[HSE06 hybrid DFT] Cd6Ti6O20Te (P1, no. 1): computed lowest direct bandgap = 3.94 eV, computed band gap in the presence of spin-orbit coupling = 3.89 eV
[HSE06 hybrid DFT] Pb2BO3F (P1, no. 1): computed lowest direct bandgap = 4.25 eV, computed band gap in the presence of spin-orbit coupling = 3.87 eV